Calculated properties

Within r²SCAN, V(Al)× (next to 8 Al, 2 Nb and 2 W) in NbWAl6 (space group C2/m, no. 12) (24 atoms per supercell) is found to have an average nearest-neighbor outward relaxation at the defect site of -0.029 Å and a greatest distance moved by any host atom of 0.100 Å.